First-principles data

formula	functional	remark	lg(k_des/s⁻¹) at T = 200 °C	lg(k_des/s⁻¹) at T = 300 °C	lg(k_des/s⁻¹) at T = 400 °C
MoI3* on Mo(111)	detailed balance with unit sticking on r²SCAN+rVV10//rev-vdW-DF2	the same calculation in rev-vdW-DF2 missed its lab check on binding energies	-74.5	-58.3	-47.0